Simulation summary

We ran r²SCAN with semicore states on an O atom (bonded to 2 In, 1 Ga and 1 Zn at 1.86 to 2.30 Å) in a-InGaZnO4 (low density, 5.53 g/cc) (defect-free, quenched sample 2) (remark: such values missed their lab check; a learned potential made the glass) and found that its quadrupole coupling C_Q of ¹⁷O is -0.88 MHz.